1. rutile GeO2 (P42/mnm), interstitial Au, in the lowest form on its migration path: DFT-r2SCAN (remark: not checked against measurements) lowest principal value of the elastic dipole tensor for q = +3, E_F = E_VBM (positive = expansive) 32.6 eV, median eigenvalue of P_ij for q = +3 and E_F = E_v (positive = lattice expansion) 43.2 eV, highest principal component of the elastic dipole tensor, P_max (charge state +3, Fermi level at the valence band maximum, positive for expansion of the host) 46.6 eV
2. protolytic ligand substitution of TaBr₅(g) with CH₃CH(CH₃)OH(g) that produces Ta(CH₃CH(CH₃)O)Br₄(g) and releases HBr(g): ωB97X-D3(BJ) reacting Ta-Br bond length in reactant 1 2.46 Å, Mayer bond order in reactant 1 of the Ta–Br bond involved in the reaction 1.15, Hirshfeld charge of Ta in the first reactant 0.48 e, bond distance d(H–O) (reactant 2, reacting bond) 0.96 Å, second-reactant Mayer bond order for the H–O bond that undergoes reaction 0.98
3. initially bare Cu(110), then modified (added S: 16.7 per nm²), recoil ejection of S from the surface, kick along the outward normal to the S atom, which has 4 S-Cu bonds to the surface and is outermost, 0.72 nm² cell at 0 K, one trajectory after a recoil of 5.734 eV: r²SCAN molecular dynamics normal component of the S kinetic energy after 9.11 fs 5.07 eV, normal component of the S kinetic energy after 19.53 fs 3.59 eV, normal component of the S kinetic energy after 32.38 fs 2.21 eV, normal component of the S kinetic energy after 45.71 fs 1.43 eV, normal component of the S kinetic energy after 66.15 fs 0.78 eV, normal component of the S kinetic energy after 91.38 fs 0.43 eV
4. β-Si₃N₄(0001) with respective NH₂ and NH surface densities of 6.0 and 6.0 nm⁻², reaction N-H* + SnMe4 → N-SnMe3* + CH4 (first ligand exchange), periodic cell with a 1.50 nm² cross section: r²SCAN+rVV10 vacuum-referenced highest occupied level of the unreacted slab -4.24 eV, slab ε_LUMO referenced to the vacuum level (before reaction) -0.54 eV, outward dipole change Δμ per cell (TS − initial surface) -0.34 e Å
5. α-cristobalite SiO₂ (101) with silanol number α_OH = 4.9 nm⁻² (single silanols), Si atom (in C4H13N2O3Si; bonded to O and 2 N, and to O of the surface) of the adsorbed product of the step O-SiH(NMe2)2* + O3 → O-Si(NMe2)2(OOOH)* (earlier: SiH(NMe2)3 binds at O-H and loses NMe2 as HNMe2), coverage = 0.61/nm2: r²SCAN on r²SCAN+rVV10 geometries (remark: the product may have lower forms) net Bader charge of the silicon atom in the ground state 3.13 e, Bader charge on core-ionised Si, counting the hole's positive charge 3.22 e, ΔN_Bader of the adsorbate (core-hole state minus ground state, overestimates charge transfer) 0.21
6. Si-site vacancy in the interface region of Al₂O₃ on a 4H-SiC(0001) substrate, Al₂O₃/4H-SiC(0001) (Si face) interface 1, site in the 4H-SiC 3.3 Å from the interface, 4 C neighbours: HISS (remark: one site in one model; the defect moves or rebonds away from this site; the same calculation in HSE06 missed its lab check) disproportionation energy U_eff for 2 D^q → D^(q+1) + D^(q−1), q = +1 0.86 eV, disproportionation energy U_eff for 2 D^q → D^(q+1) + D^(q−1), q = 0 -0.42 eV, disproportionation energy U_eff for 2 D^q → D^(q+1) + D^(q−1), q = -1 0.69 eV
7. rutile O₂Ti (P4₂/mnm), Fe substituting for Ti (FeTi), growth conditions chosen to minimise the dopant's formation energy, chemical potentials of -2.59 eV (Fe) and -7.76 eV (Ti) referenced to the elements: r²SCAN with HSE06 band edges (remark: not checked against measurements) E_f(q = +3, E_F = E_VBM) -0.42 eV, E_f(q = +1, E_F = E_VBM) 0.07 eV, E_f(q = 0, E_F = E_VBM) 1.02 eV, E_f(q = -1, E_F = E_VBM) 2.17 eV, E_f(q = -2, E_F = E_VBM) 4.75 eV, formation energy (E_F = E_g/2) 0.48 eV
8. H-passivated Si(100)-2×1 (one H on every dimer atom) after H-to-Br exchange at an areal density of 6.8 nm⁻², recoil ejection of SiBr from the surface, single 16.44 eV recoil event, entire SiBr fragment knocked perpendicularly away from the surface, initially held by 3 Si–Si bonds with its Si atom 2.10 Å lower than the highest atom, lateral cell area 1.18 nm², 0 K: r²SCAN molecular dynamics backward pull on the SiBr unit 82.05 fs into the trajectory 1.15 eV/Å, backward pull on the SiBr unit 96.02 fs into the trajectory 0.71 eV/Å, backward pull on the SiBr unit 110.94 fs into the trajectory 0.29 eV/Å, backward pull on the SiBr unit 123.7 fs into the trajectory 0.14 eV/Å, backward pull on the SiBr unit 139.19 fs into the trajectory 0.09 eV/Å